crystal  symmetry  case  theory  result  experiment
SrPb2WO6  P21/c  -  DFT-PBE  volume 15.7 Å³/atom  -
BaRuO4  P21  -  DFT-r2SCAN  density 5.34 g/cm³; energy above competing phases 7 meV/atom; cohesive energy 5.09 eV/atom  -
orthorhombic LiGaSe2  -  -  DFT-HSE06  theoretical band gap 3.21 eV  band gap = 3.34 eV (single crystal, 298 K)
ThZrC2  I41/amd  NSP calculation  DFT-r2SCAN  density 8.94 g/cm³; cohesive energy 7.26 eV/atom; states at Fermi level 0.20 per eV per atom  -